Simulation summary

crystal & space group & system & theory & remark & result \\
\hline
A15 AuV₃ & - & - & HSE06 & - & energy of formation 0.0 eV/atom \\
Ca3Mg2Cu2As4 & P-3m1 & - & PBEsol & - & calculated band gap 0.2 eV \\
tetragonal WOCl₄ (tungsten oxytetrachloride) & I4, tetragonal & under biaxial strain of -0.5% in the (001) plane & SOGGA & - & calculated smallest direct gap 1.998 eV \\
tetragonal PtMgSrGe₂ & I4̄m2, tetragonal & under biaxial strain of +1.5% in the (001) plane & r²SCAN & without LO-TO splitting & top optical phonon 285 cm-1 \\